fully H-terminated diamond(111), one H per top-layer C, Hf atom (in Cl3Hf; bonded to 3 Cl, and to C of the surface) of the adsorbed product of the step C-H* + HfCl4 → C-HfCl3* + HCl, coverage 1.14 × 10¹⁴ cm⁻² by r2SCAN+rVV10 (remark: the product may have lower forms) -> bonded Hf–Cl distance 2.32 Å, adsorbate–surface Hf–C bond length 2.31 Å, z − z(top heavy atom of the adsorbate-free surface) 2.4 Å